Calculated properties

When SnSi2Ge3 (space group Pmn21) is calculated with SevenNet-l3i5 (machine-learned potential), the Debye temperature derived from elastic moduli is 292.0 K.
When lutetium gallium oxide (LuGaO3) (space group R3c) is calculated with DFT (r2SCAN), the Debye temperature derived from elastic moduli is 437.7 K.
When indium gallium aluminum antimonide (In2GaAlSb4) (space group Pmm2) is calculated with DFT (LDA), the Debye temperature derived from elastic moduli is 230.0 K.
When cesium potassium selenide (CsKSe3) (space group Cm) is calculated with PET-OMat-S+D3(BJ) (machine-learned potential), the Debye temperature derived from elastic moduli is 139.6 K.